With B3LYP-D4/C-PCM, we obtain for the aqueous cleavage of the Si-H bond of Si(OSiH3)3-H (a cluster model of silicon's native oxide) by F⁻ (3 further explicit waters, etchant at 1 mol/L, associative path) (remark: this method missed its lab check) a G(top) − G(bottom) at 25 °C for the two points that set the ωB97M-V barrier of 106.9 kJ/mol.
With B3LYP-D4/C-PCM, we obtain for the aqueous cleavage of the Si-N bond of Si(NH2)3-NHCH3 (a cluster model of SiCN) by acid hydrolysis with H3O⁺ (3 further explicit waters, etchant at 1 mol/L, associative path) (remark: this method missed its lab check; probably overstates the barrier, as another protonated group would leave first; ωB97M-V's Si-N barriers are far below those from measured etch rates) a G(top) − G(bottom) at 25 °C for the two points that set the ωB97M-V barrier of 28.9 kJ/mol.
With B3LYP-D4/C-PCM, we obtain for the aqueous cleavage of the Si-N bond of Si(NH2)3-NHSiH3 (a cluster model of silicon nitride) by H2O2 (keeping its O-O bond) (3 further explicit waters, etchant at 1 mol/L, associative path) (remark: this method missed its lab check; ωB97M-V's Si-N barriers are far below those from measured etch rates) a G(top) − G(bottom) at 25 °C for the two points that set the ωB97M-V barrier of 51.3 kJ/mol.
With B3LYP-D4/C-PCM, we obtain for the aqueous cleavage of the Si-N bond of Si(NHSiH3)2(OH)-NHSiH3 (a cluster model of silicon nitride) by acid hydrolysis with H3O⁺ (3 further explicit waters, etchant at 1 mol/L, associative path) (remark: this method missed its lab check; ωB97M-V's Si-N barriers are far below those from measured etch rates) a G(top) − G(bottom) at 25 °C for the two points that set the ωB97M-V barrier of 54.3 kJ/mol.
With B3LYP-D4/C-PCM, we obtain for the aqueous-phase reaction in which peroxyacetic acid oxidizes the Ge-Ge bond of the germanium model cluster GeH2F-GeH3 (3 further explicit waters, etchant at 1 mol/L, multistep oxidation) (remark: this method missed its lab check; ωB97M-V's barriers for Ge and SiGe are far above those from measured etch rates) a G(top) − G(bottom) at 25 °C for the two points that set the ωB97M-V barrier of 99.6 kJ/mol.
With B3LYP-D4/C-PCM, we obtain for the aqueous cleavage of the Si-C bond of SiF-CH2 at a corner of the cage Si4(CH2)6, whose other corners bear H (a cluster model of SiC) by acid hydrolysis with H3O⁺ (3 further explicit waters, etchant at 1 mol/L, direct path with no adduct) (remark: this method missed its lab check; probably too high, as the hydronium must stay beside the bond) a G(top) − G(bottom) at 25 °C for the two points that set the ωB97M-V barrier of 193.9 kJ/mol.
With B3LYP-D4/C-PCM, we obtain for the H2SO4-assisted Si-O hydrolysis step in aqueous etching of SiO2 (modeled by the Si(OH)2F-OSi(OH)3 cluster) (3 further explicit waters, etchant at 1 mol/L, its parts already together, associative path) (remark: this method missed its lab check) a G(top) − G(bottom) at 25 °C for the two points that set the ωB97M-V barrier of 53.4 kJ/mol.
Calculations on the aqueous cleavage of the Ga-O bond of GaF2(H2O)-OGa(OH)2(H2O) (a cluster model of Ga2O3) by water (3 further explicit waters, in pure water, hydrolysis) with B3LYP-D4/C-PCM (remark: this method missed its lab check; the metal has fewer neighbors than in many solids, so may react far more easily than its film; the metal may hold too few waters; ωB97M-V's barriers on metals are below measured ones; forms with a further bridge, which can be much lower, were left out) yield a G(top) − G(bottom) at 25 °C for the two points that set the ωB97M-V barrier of 35.4 kJ/mol.
Calculations on the aqueous cleavage of the Si-Si bond of Si(OH)3-SiH3 (a cluster model of silicon) by acid hydrolysis with H3O⁺ (3 further explicit waters, etchant at 1 mol/L, associative path) with B3LYP-D4/C-PCM (remark: this method missed its lab check; probably too high, as the hydronium must stay beside the bond) yield a G(top) − G(bottom) at 25 °C for the two points that set the ωB97M-V barrier of 152.1 kJ/mol.
With B3LYP-D4/C-PCM, we obtain for the aqueous-phase F⁻ attack that cleaves the Si–N bond of the SiN_x model cluster SiH(OH)2-NHSiH3 (3 further explicit waters, etchant at 1 mol/L, associative path) (remark: this method missed its lab check; ωB97M-V's Si-N barriers are far below those from measured etch rates) a G(top) − G(bottom) at 25 °C for the two points that set the ωB97M-V barrier of 73.5 kJ/mol.
With B3LYP-D4/C-PCM, we obtain for the aqueous cleavage of the Si-O bond of Si(OH)2-O in the ring Si(OH)2O(Si(OH)2O) (a cluster model of strained SiO2) by H3PO4 (3 further explicit waters, etchant at 1 mol/L, associative path) (remark: this method missed its lab check) a G(top) − G(bottom) at 25 °C for the two points that set the ωB97M-V barrier of -6.2 kJ/mol.
Calculations on the aqueous cleavage of the Si-N bond of Si(OH)2-NH in the ring Si(OH)2NH(SiH2NH) (a cluster model of silicon nitride) by HF with H3O⁺ (3 further explicit waters, etchant at 1 mol/L, its parts already together, associative path) with B3LYP-D4/C-PCM (remark: this method missed its lab check; ωB97M-V's Si-N barriers are far below those from measured etch rates) yield a G(top) − G(bottom) at 25 °C for the two points that set the ωB97M-V barrier of 4.8 kJ/mol.
With B3LYP-D4/C-PCM, we obtain for the aqueous cleavage of the Si-O bond of Si(OH)3-OSi(OH)3 (a cluster model of SiO2) by OH⁻ (4 further explicit waters, etchant at 1 mol/L, associative path) (remark: this method missed its lab check) a G(top) − G(bottom) at 25 °C for the two points that set the ωB97M-V barrier of 76.0 kJ/mol.
Calculations on the aqueous cleavage of the Si-N bond of SiF2-NH in the ring SiF2NH(SiH2NH)2 (a cluster model of silicon nitride) by HF with H3O⁺ (3 further explicit waters, etchant at 1 mol/L, its parts already together, associative path) with B3LYP-D4/C-PCM (remark: this method missed its lab check; rough, as its top isn't a saddle; ωB97M-V's Si-N barriers are far below those from measured etch rates) yield a G(top) − G(bottom) at 25 °C for the two points that set the ωB97M-V barrier of 24.2 kJ/mol.
With B3LYP-D4/C-PCM, we obtain for the bond-cleaving attack of water, assisted by ethylenediamine (en), on the Si–N bond of the Si3N4 cluster model Si(OH)3-NHSiH3 in the aqueous phase (3 further explicit waters, etchant at 1 mol/L, associative path) (remark: this method missed its lab check; ωB97M-V's Si-N barriers are far below those from measured etch rates) a G(top) − G(bottom) at 25 °C for the two points that set the ωB97M-V barrier of 66.2 kJ/mol.
Calculations on the aqueous cleavage of the Hf-O bond of Hf(OH)3-OTi(OH)3 (a cluster model of doped or mixed HfO2) by HF2⁻ (3 further explicit waters, etchant at 1 mol/L, a path on which the metal first binds the new group) with B3LYP-D4/C-PCM (remark: this method missed its lab check; another path, with a much lower barrier, may be taken instead; the metal has fewer neighbors than in many solids, so may react far more easily than its film; the metal may hold too few waters; ωB97M-V's barriers on metals are below measured ones; forms with a further bridge, which can be much lower, were left out) yield a G(top) − G(bottom) at 25 °C for the two points that set the ωB97M-V barrier of 62.6 kJ/mol.